According to HSE06+D3, CaMgSbCl in No. 166 (cell parameters taken from CaMgAsCl) has a calculated electronic band gap of 1.89 eV.
According to GAM, AgIn3Sb2Te2 in No. 115 has a formation enthalpy of -0.15 eV atom⁻¹.